Simulation summary

Q: What does r2SCAN meta-GGA give for the (14-50) surface of HgTl6 (R-3)?
A: The γ_surf is 0.31 J/m^2.